Formula	Symmetry	Case	Method	Hf solution enthalpy [eV]	Enthalpy of solution of Hf at saturation [eV]	Volume change per Hf solute atom [Å3]
SnCoFe2	F-43m	Hf at infinite dilution	r²SCAN	-0.79	0.00	1.3
Nb3B4	Immm	dilute Hf solute	r²SCAN	-1.88	0.07	1.9
Nb5TiC6	C2/m	Hf at infinite dilution	r²SCAN	-2.15	0.08	2.2